DFT results

Calculations on TaNbBr5Cl3 (P1) with optB86b-vdW (remark: doubtful: it includes the strain energy of another functional's geometry) yield an energy of mixing from Nb2Br5Cl3 and Ta2Br5Cl3 in the Cm structure of -3.397 meV/atom.